Compound	Symmetry	Case	Theory	Result	observed
ilmenite-type LiTaO3	R-3	-	MACE-MPA-0 (machine-learned potential)	Voigt–Reuss–Hill shear modulus 37.81 GPa; modulus of elasticity (Hill average) 98.29 GPa; elastic constant C11 205.6 GPa; elastic constant C12 85.66 GPa; elastic constant C13 18.49 GPa; elastic constant C33 125.8 GPa	LiTaO3 (R3c): Young's modulus 200 GPa (approximate value); LiTaO3 (trigonal, R3c): shear modulus 92.02 GPa (298 K, Hill average of measured adiabatic single-crystal elastic constants)
AgSnSe2	R-3m	neutral Se vacancy, 28-atom cell	DFT-PBEsol	DOS near E_F (about ±0.4 eV) 0.320 states/eV per atom	-